Computed values

* a-InGaZnO$_{4}$ obtained at a quenching rate of 270 K ps⁻¹, O atom (bonded to 2 Ga and 1 Zn; 3.35 Å from the defect) at an O vacancy holding one H (charge +1; as H on metal; the missing O was bonded to 1 In and 3 Zn; nearest metals Zn at 1.9 Å, Zn at 1.9 Å, Zn at 2.3 Å, In at 2.4 Å and Ga at 3.6 Å): LAK on r²SCAN geometries (remark: such values missed their lab check; a learned potential made the glass) ¹⁷O quadrupolar coupling constant C_Q 5.02 MHz